DFT results

CCSD(T)//ωB97X-D3(BJ) predicts that the gas-phase dissociation TMDSO → (CH3)2SiHOSiH(CH2)CH3 + H (parent molecule: 1,1,3,3-tetramethyldisiloxane) (remark: not checked against measurements) has a bond dissociation energy at 0 K of 4.31 eV.
r2SCAN+rVV10 on rescaled rev-vdW-DF2 geometries gives substitutional Sb on the Ni site 3.8 Å below the Ni-terminated δ-Ni$_{2}$Si(100) surface (shortest axis b, longest axis c) (remark: the same calculation in rev-vdW-DF2 missed its lab check on pure metals; the clean slab may be magnetic; a host atom moved far off its site; metastable, as a structure with a displaced host atom lies lower) a substitution energy ΔE$_{sub}$ (Sb source: SbH$_{3}$ gas minus 3/2 H$_{2}$, Ni sink: bulk ferromagnetic Ni) of 1.98 eV.
harmonic transition-state theory on rev-vdW-DF2 gives dissociation of adsorbed Si$_{2}$H$_{6}$ into adsorbed SiH$_{3}$SiH$_{2}$ and an adsorbed H atom on Si-terminated IrSi(011) (axes b < a < c) (remark: this method missed its lab check on barriers; an adsorbate has partly split; it probably has a faster way to split) a common logarithm of the rate constant of the back reaction in s⁻¹ per site, at 300 °C and unit coverages of -6.0.
HSE06 ΔSCF on r2SCAN+rVV10 geometries gives a surface O atom (bonded to 4 La; 3.4 Å below the adsorbate-free surface's top heavy atom) beside the adsorbed product of the step O-H* + MoO2Cl2 → O-MoO2Cl* + HCl on hydroxylated hexagonal La2O3(0001), with 10.0 OH per nm² (coverage 0.83 per nm²) (remark: its lab check passed, but had no case like this; one of several forms of this termination; the surface is metastable, as it has a lower form; the product may have lower forms; a little less sure, as it converged slowly) an O 1s core-electron binding energy (CEBE) from the adsorbate-free substrate's vacuum level on a scale anchored to one measured line of 531.41 eV.
transition-state theory on r2SCAN+rVV10 predicts that bis(cyclopentadienyl)ruthenium adsorbed on a full inhibitor layer of (dimethylamino)trimethylsilane (bound by SiMe3(NMe2) + H* → SiC3H9* + C2H7N; 2.8 per nm²) on a-SiO$_{2}$ with a surface OH coverage of 4.1 per nm² (at a gas pressure of 10 Pa, in a 1.45 nm² simulation cell) (remark: not checked against measurements; one patch of a glass that a learned potential made; the slab has a lower form; with estimated vibrations) has a common logarithm of the fraction of sites occupied by the intact molecule at equilibrium at 250 °C, disregarding reactions of -8.0.
ωB97M-V//ωB97X-D3(BJ) gives gaseous SbH2(NMe2) (name: (dimethylamido)dihydridoantimony) (remark: the ion is at best metastable) a Sb 5p character of the excess-electron orbital in the relaxed anion of 60 %, a N 2p character of the excess-electron orbital in the relaxed anion of 18 %, a H 1s character of the excess-electron orbital in the relaxed anion of 12 %, a weight of the relaxed anion's excess-electron orbital outside the span of the occupied free-atom shells of 5 % and an rms radius of the added electron's orbital at the anion equilibrium geometry of 2.2 angstrom.
PBEsol on rescaled r2SCAN geometries gives an unsupported 1.88-nm-thick nanosheet with (0001) faces, made of tantalum nitride [P$\bar{6}$m2] (13 atomic planes, both outermost planes Ta, [1$\bar{1}$00] transport at 300 K) (remark: not checked against measurements; functionals differ widely on its moments) a Sharvin conductance per unit width with E$_{F}$ shifted by -0.2 eV of 10.6 G₀/nm, a Sharvin conductance per unit width with E$_{F}$ shifted by -0.1 eV of 10.2 G₀/nm, a Sharvin conductance per unit width with E$_{F}$ shifted by +0.1 eV of 7.50 G₀/nm and a Sharvin conductance per unit width with E$_{F}$ shifted by +0.2 eV of 6.26 G₀/nm.
rev-vdW-DF2 gives additional O adatom on Ru(0001) already carrying 7.9 O atoms/nm² (surface cell area 1.02 nm²) (remark: this method missed its lab check on clean surfaces) an E$_{f}$ (vs. H$_{2}$O(g), H$_{2}$(g)) of 0.29 eV and a change in adsorption energy relative to the clean surface (positive = weaker binding) of 0.93 eV.
HISS gives oxygen vacancy (V_O) close to the interface between amorphous ZrO$_{2}$ and amorphous SiO$_{2}$ (within a-SiO$_{2}$, 3.1 Å beyond interface 1, first shell of 2 Si) (remark: one site in one model; a metastable level in HSE06; the same calculation in HSE06 missed its lab check) a defect level (+2/+1) above E$_{V}$ of a-ZrO$_{2}$ of 4.03 eV and a defect level (+1/0) above E$_{V}$ of a-ZrO$_{2}$ of 2.90 eV.
scalar-relativistic r2SCAN predicts that an isolated pair of neutral V and Mn atoms (lowest electronic state found, spin-unrestricted) has an expectation value of S² at a separation of 0.5 Å of 2.03, an expectation value of S² at a separation of 0.6 Å of 0.00, an expectation value of S² at a separation of 0.7 Å of 0.00, an expectation value of S² at a separation of 0.8 Å of 0.00, an expectation value of S² at a separation of 0.9 Å of 0.00 and an expectation value of S² at a separation of 1 Å of 0.00.
LDA predicts that antipolar orthorhombic (Pbca) HfO2 with Ti on 9.38% of the cation sites (stress-free, one quasi-random Hf29Ti3O64 cell) (remark: not checked against measurements) has an energy relative to the polar o-phase (Pca2_1) of -16.1 meV per formula unit.
r2SCAN ΔSCF on r2SCAN+rVV10 geometries predicts that a C atom (bonded to 2 C and O) of intact adsorbed hexafluoroacetylacetone (enol) on bare Si0.5Ge0.5(100), with buckled dimers (p(2×2)) (coverage 0.82 per nm²) (remark: not checked against measurements; one random arrangement of the alloy; less sure, as electrons probably drifted into a level that the hole pulls down) has a C 1s binding energy shift relative to C bonded to O and 2 C in gas-phase Hhfac (heavy-atom neighbors at 1.23, 1.43 and 1.54 Å) of -2.97 eV and a final-state (screening) part of the C 1s shift (relative to C bonded to O and 2 C in gaseous Hhfac, 1.23, 1.43 and 1.54 Å from its heavy neighbours) of -2.14 eV.
a collision-limit estimate on ωB97M(2)//PBE0-D3(BJ) predicts that the gas-phase reaction TaCl2(OH)3 → TaCl2(OH)2 + OH (remark: not checked against measurements) has an upper-limit estimate of log10(k$_{∞}$ / s⁻¹) at T = 200 °C of -32.5, an upper-limit estimate of log10(k$_{∞}$ / s⁻¹) at T = 300 °C of -23.7 and an upper-limit estimate of log10(k$_{∞}$ / s⁻¹) at T = 400 °C of -17.5.
ωB97M-V/SMD//B3LYP-D4 gives the aqueous cleavage of the Si-N bond of SiF3-N(SiH3)2 (a cluster model of silicon nitride) by water (helped by NH3) (3 further explicit waters, etchant at 1 mol/L, associative path) (remark: this method missed its lab check) an electronic energy of the fourth transition state relative to the separated reactants (Si-N breaks and H transfer) of -56.8 kJ/mol and an electronic energy of the product complex relative to the isolated reactants of -140.0 kJ mol⁻¹.
ωB97M-V//ωB97X-D3(BJ) predicts that gaseous AlBr3(C2H4) (name: tribromo(ethylene)aluminium) has a ΔE for cation relaxation from the neutral equilibrium structure of -0.70 eV and an energy of the relaxed anion relative to the anion at the neutral geometry of -1.68 eV.
r2SCAN+rVV10 predicts that HfCl4 adsorbed on a full inhibitor layer of butylphosphonic acid (bound by BuPO3H2 + OH* → PC4H10O3* + H2O; 3.4 per nm²) on a-TiO$_{2}$ with a surface OH coverage of 4.1 per nm² (1.46 nm² supercell) (remark: not checked against measurements; one patch of a glass that a learned potential made) has a molecular E$_{ads}$, negative for exothermic adsorption of -1.61 eV.
r2SCAN+rVV10 gives Hf(NEtMe)4 adsorbed on bare Cu(111) (associative (non-dissociative) adsorption at 0.67 nm⁻²) a shortest Hf_ads–Cu_surf bond distance of 3.06 angstrom, a shortest N_ads–Cu_surf bond distance of 2.18 angstrom, a largest Hf-N bond length change upon adsorption of 0.096 angstrom, a largest C-N bond length change upon adsorption of 0.025 angstrom and a largest C-H bond length change upon adsorption of -0.010 angstrom.
r2SCAN predicts that O interstitial in amorphous InGaZnO$_{4}$ (charge -2, as an oxide ion, with O bonded to Ga at 1.89 Å, In at 2.17 Å, In at 2.31 Å, In at 2.39 Å) (remark: a learned potential made the glass) has a largest harmonic vibrational wavenumber with only the defect atoms free to move of 564 cm^-1 and a QTAIM charge of that O atom of -1.31 e.
r2SCAN predicts that vacancy-mediated Au diffusion in cobalt disilicide [Fm$\bar{3}$m] (substituting for Si, as a complex with a vacant Si site) has a net atomic charge of Au from Bader analysis, lowest-energy state of -0.94 e, a magnetic moment of Au in the lowest-energy state of 0.0 Bohr magnetons, a relaxation volume in the lowest-energy state of -2.7 Å³, a closest Au-Si contact in the lowest-energy structure of 2.46 angstrom and a closest Au-Co contact in the lowest-energy structure of 2.53 angstrom.
PBEsol gives the band of the Si-H stretch of SiH bonded to three Si (3 modes per cell) at the reacting site before the step Si-H* + Si(nPr)Cl3 → Si-Si(nPr)Cl2* + HCl on dimerized Si(100) slab (2×1 reconstruction, one terminal H per dimer atom) (cell area 1.2 nm²) (remark: not checked against measurements; rough, from few k-points) an IR intensity per cell summed over both in-plane directions of 56 km/mol.
r2SCAN gives Al/Ta co-substituted Pca2₁ HfO$_{2}$ (Al on 6.25% of cation sites, Ta on 6.25% of cation sites) (cell relaxed to zero stress, single Hf$_{28}$Al$_{2}$Ta$_{2}$O$_{64}$ SQS, all units switched together through Pbcm, oxygen penetrating the cation planes) (remark: not checked against measurements) a polarization reversal barrier of 172.5 meV per formula unit, a ΔE(reversed − initial), same dopant site occupancy of 2.0 meV per formula unit and a switched charge density along c divided by two (P$_{s}$) of 76.8 μC/cm2.
r2SCAN ΔSCF predicts that an In atom (with a share of the trapped electrons; neighbours O at 2.18, 2.19, 2.23 and 2.56 Å; nearest metal In at 2.95 Å; 1.73 Å from the defect) at an O vacancy holding one H (charge -1; as H on metal; the missing O was bonded to 2 In and 1 Ga; nearest metals In at 1.7 Å, In at 1.8 Å, In at 2.1 Å, In at 3.0 Å and In at 3.6 Å) in amorphous In-Ga-Zn-O (In:Ga:Zn = 4:1:1) (remark: not checked against measurements; a learned potential made the glass; it may ionize in a larger cell; metals trap two of the electrons, and in HSE06 such forms are almost never as stable as charge +1; without the cell's charged background, about 0.2 eV higher per unit of positive charge) has an E$_{B}$(In 3d) − ⟨E$_{B}$(In 3d, defect-free film)⟩ of -0.27 eV.
HSE06 on r2SCAN geometries gives an O atom (neighbours Ga at 1.84 Å (which has 4 O), Zn at 1.86 Å (3 O), Zn at 1.87 Å (4 O); 2.8 Å from the defect) at interstitial H (charge 0; as H on metal; nearest metals Zn at 1.8 Å, Zn at 1.9 Å, Zn at 3.0 Å, Ga at 3.2 Å and Zn at 3.3 Å) in amorphous Ga-Zn-O with Ga:Zn = 1:1 (remark: a learned potential made the glass; the structure isn't a minimum in HSE06; this form is never the stable one in HSE06) a l = 0 component of the spin population in the atom's PAW augmentation sphere of 0.002 electrons and a p-orbital spin population in the atom's PAW sphere of 0.077 electrons.
CCSD(T)//PBE0-D3(BJ) gives the gas-phase reaction Al(tBu)Cl2 → AlHCl2 + Me2C=CH2 (remark: the same calculation in ωB97M-V missed its lab check) a single-step enthalpy barrier at 298 K of 153.9 kJ mol⁻¹.